First-principles data

interstitial Cu diffusion along the (10-13) twin boundary in WC-type TaN
functional: DFT (r2SCAN)
remark: not checked against measurements
segregation energy relative to the same defect in bulk TaN (negative = favourable): -5.60 eV